Cu3Rh2Ir6PS16 [I-42m, tetragonal], (001) surface plane | r²SCAN | surface energy σ 0.7 J m⁻²
NiRuCuZn3 [Amm2, orthorhombic], (011) surface plane, nonmagnetic calculation | r²SCAN | surface energy σ 1.9 J m⁻²
Li2Sn3S4 [R-3m], (10-11) surface | r2SCAN+rVV10 (remark: perhaps lowered by a distortion) | surface energy σ 0.2 J m⁻²
Tl4In2Se5 [Pna21], (100) surface | r2SCAN+rVV10 (remark: perhaps lowered by a distortion) | surface energy σ 0.4 J m⁻²
Fe3Co3Ga2 [Pmmm, orthorhombic], (100) surface plane | r²SCAN | surface energy σ 2.1 J m⁻²
Mn3PdF8 [R-3], (10-11) surface | r²SCAN (remark: may be polar) | surface energy σ 0.7 J m⁻²
Mn3Al [P63/mmc, hexagonal], (10-10) surface plane | r²SCAN | surface energy σ 1.5 J m⁻²
FeCoIr2 [I-4m2, tetragonal], (101) surface plane | r²SCAN | surface energy σ 2.4 J m⁻²
Y6Fe3Ni [Cm, monoclinic], (001) surface plane | r²SCAN | surface energy σ 0.8 J m⁻²
AcFeNiGe2 [I-4m2, tetragonal], (103) surface plane | r²SCAN | surface energy σ 1.0 J m⁻²
HfMnSiH [P4/nmm, tetragonal], (101) surface plane | r²SCAN | surface energy σ 1.7 J m⁻²
MgNb2N4 [Fd-3m, cubic], (100) surface plane | r²SCAN | surface energy σ 1.3 J m⁻²
Ti4Fe3Cu [Im-3m, cubic], (310) surface plane | r²SCAN | surface energy σ 2.3 J m⁻²
cadmium selenate [Cmcm, orthorhombic], (021) surface plane | r2SCAN+rVV10 | surface energy σ 0.6 J m⁻²
Ca2PbSnPo3Te [Pmmm, orthorhombic], (001) surface plane | r2SCAN+rVV10 | surface energy σ 0.4 J m⁻²
As2PoSe2 [R-3m], (01-12) surface | r2SCAN+D4 | surface energy σ 0.3 J m⁻²
Be23Si5N22 [Pm, monoclinic], (100) surface plane | r²SCAN | surface energy σ 1.9 J m⁻²
ZrTiVMn3 [P63mc, hexagonal], (10-10) surface plane, nonmagnetic calculation | GGA-PBEsol | surface energy σ 2.8 J m⁻²
ordered In0.5Ga0.5Se [R3m, rhombohedral], (11-20) surface plane | r2SCAN+rVV10 | surface energy σ 0.8 J m⁻²
TiVPd2Si2 [P21/m], (11-2) surface | r²SCAN | surface energy σ 1.9 J m⁻²
Na3CdBiO [Cmcm, orthorhombic], (041) surface plane | r2SCAN+rVV10 | surface energy σ 0.5 J m⁻²
Mo2Si [I4/mcm, tetragonal], (001) surface plane | r²SCAN | surface energy σ 2.9 J m⁻²
AgGaS2 [R-3m], (10-11) surface | r²SCAN (remark: perhaps lowered by a distortion) | surface energy σ 0.3 J m⁻²
Hf2Ti2C3 [C2/m, monoclinic], (31-1) surface plane | r²SCAN | surface energy σ 2.0 J m⁻²
CaMgTe2 [R-3m], (21-34) surface | r2SCAN+rVV10 | surface energy σ 0.6 J m⁻²
VCrAl [P3m1, trigonal], (11-21) surface plane | r²SCAN | surface energy σ 2.2 J m⁻²
Be15SiB2C6 [Imm2, orthorhombic], (112) surface plane | r²SCAN (remark: may be polar) | surface energy σ 2.1 J m⁻²
phosphorus(III) iodide [P63, hexagonal], (10-12) surface plane | r²SCAN | surface energy σ 0.0 J m⁻²
VPd6Ga [P4/mmm, tetragonal], (111) surface plane | r²SCAN | surface energy σ 1.7 J m⁻²
Sc2BC2F [Pnma, orthorhombic], (110) surface plane | r²SCAN | surface energy σ 1.3 J m⁻²
YPaIr [Pnma, orthorhombic], (102) surface plane | r²SCAN | surface energy σ 1.4 J m⁻²
siderotil (FeSO4·5H2O), (011) surface plane | r2SCAN+rVV10 | surface energy σ 0.3 J m⁻²